Compound, Space group, System, Functional, Strain-induced change in total energy [meV atom⁻¹], Mean in-plane normal stress in the tension-positive convention [GPa]
GaAl₂B₂N₅, #160, under biaxial strain of -0.75% in the (0001) plane, r2SCAN, 1.921, -4.247